Computed values

Calculations on the (100) surface of Ba2SrFeO6 (space group I4/m) (5.9 Å film) with HSE yield a magnetic moment of 0.20 μ_B/atom. Calculations on Mn₃Ir (space group Fm3̄m) with OFR2 yield a magnetic moment of 3.01 μ_B/atom. With GGA-PBEsol, we obtain for a (100) slab of Fe₃Ir₈ (space group C2/m) (12.2 Å slab) a magnetic moment of 0.71 μ_B/atom. With HSE, we obtain for a (010) slab of Fe₂Pd₆Au (space group Fmmm) (11.4 Å slab) (remark: doubtful: the cells may be in different spin or electronic states, so their differences needn't come from the stated change) a magnetic moment of 0.95 μ_B/atom. Calculations on VRu₃Ge₂ (space group P4/mmm) with r²SCAN yield a magnetic moment of 0.17 μ_B/atom. Calculations on FeCo₂Ni₂ (space group R3m) with vdW-DF2 yield a magnetic moment of 1.34 μ_B/atom. Calculations on a (110) slab of LiVSi₂O₆ pyroxene (12.5 Å slab) with HSE yield a magnetic moment of 0.20 μ_B/atom. With r²SCAN, we obtain for a (110) slab of CoPtZn₂ (space group Fm3̄m) (4.2 Å slab) a magnetic moment of 0.48 μ_B/atom. Calculations on Co₄Pt₃ (space group I4/mmm) with r²SCAN yield a magnetic moment of 1.24 μ_B/atom. With r²SCAN, we obtain for CuMgP₂O₇ (space group C2/c) a magnetic moment of 0.09 μ_B/atom. Calculations on a 2D slab of TaMnTe₂ (space group P2₁/c) (1 ML) with r2SCAN+D3(BJ) (remark: doubtful) yield a magnetic moment of 0.70 μ_B/atom. With HSE12s, we obtain for FePt₄ (space group I4/m) a magnetic moment of 1.12 μ_B/atom. With r2SCAN+rVV10, we obtain for a (100) slab of Mn₄Co₃Ni (space group I4/mmm) (6.0 Å slab) a magnetic moment of 2.61 μ_B/atom. Calculations on EuH₂ (space group Pnma) with r²SCAN yield a magnetic moment of 2.33 μ_B/atom. With r²SCAN, we obtain for the (11-20) surface of BaV2F6 (space group P-31m) (5.5 Å film) (remark: not the ground state) a magnetic moment of 0.67 μ_B/atom. Calculations on the (100) surface of CoPtNi2 (space group I4/mmm) (3.6 Å film) with PBEsol+SOC yield a magnetic moment of 0.94 μ_B/atom. With GGA-PBEsol, we obtain for the (001) surface of NiTa2O6 (space group P42/mnm) (9.0 Å film) a magnetic moment of 0.22 μ_B/atom. With vdW-DF-cx, we obtain for a (001) slab of Pd₄Ni (space group I4/mmm) (9.3 Å slab) a magnetic moment of 0.32 μ_B/atom. With HSE, we obtain for Ba₂ZrMnO₆ (space group Fm3̄m) (remark: not the ground state) a magnetic moment of 0.30 μ_B/atom. Calculations on a (112̄0) slab of EuPdP (space group P6₃/mmc) (8.2 Å slab) with GGA-PBEsol yield a magnetic moment of 2.15 μ_B/atom. Calculations on a (001) slab of PtNi₂ (space group I4₁/amd) (11.0 Å slab) with GGA-PBEsol yield a magnetic moment of 0.61 μ_B/atom. Calculations on a (101̄0)-oriented film of Mn₂Fe₃Al₄ (around 14 Å in thickness, indices relative to the ordered structure's axes, outermost Al exchanged for In) with GGA-PBEsol yield a magnetic moment of 0.97 μ_B/atom. Calculations on a (112̄0) slab of Rh₃NiGa₂ (space group P3̄m1) (4.2 Å slab) with r²SCAN yield a magnetic moment of 0.33 μ_B/atom. With GGA-PBEsol, we obtain for MnFeAu₄Ag₁₂ (space group P1̄) a magnetic moment of 0.40 μ_B/atom. With GGA-PBEsol, we obtain for a (110)-oriented film of Pt₄Pd₅Zn₄ (around 14 Å in thickness, indices relative to the ordered structure's axes, outermost Pt exchanged for Ni) a magnetic moment of 0.05 μ_B/atom. Calculations on KRb2MoSe4 (space group I-42m) with r²SCAN yield a magnetic moment of 0.12 μ_B/atom. Calculations on the (010) surface of Pd3NiZn2 (space group Cmmm) (12.7 Å film) with HSE yield a magnetic moment of 0.18 μ_B/atom. Calculations on the (110) surface of CoPt2 (space group I4/mmm) (3.8 Å film) with LDA+SOC yield a magnetic moment of 0.86 μ_B/atom. With r²SCAN, we obtain for a (110)-oriented film of Hf₂MnRh (≈9 Å thick, Mn → Fe substitution at the outermost Mn sites) a magnetic moment of 0.16 μ_B/atom. Calculations on the (11-20) surface of Mn2AsSb (space group P-6m2) (7.5 Å film) with r²SCAN yield a magnetic moment of 1.93 μ_B/atom. With HSE, we obtain for a (100)-oriented film of RhPd₄Ni₄ (around 8 Å in thickness, indices relative to the ordered structure's axes, outermost Ni exchanged for Au) a magnetic moment of 0.46 μ_B/atom. Calculations on a (010) film of TiVO4 (about 8 Å thick ({100} on the underlying tetragonal axes)) with r²SCAN yield a magnetic moment of 0.17 μ_B/atom.